Computed values

clean α-Al2O3(0001), surface Al atom (bonded to 3 O, and to F of the adsorbate; 0.3 Å above the adsorbate-free surface's top heavy atom) beside intact adsorbed ClF3, adsorbate coverage of 0.73 per nm² by PBEsol ΔSCF on r²SCAN+rVV10 geometries (remark: its lab check passed, but had no case like this; its calibration, in a metal, may not carry over; at best metastable, as a reacted form is lower) -> EB(Al 2p3/2) (adsorbate-free surface E_vac = 0, calibrated to one experimental line) 78.59 eV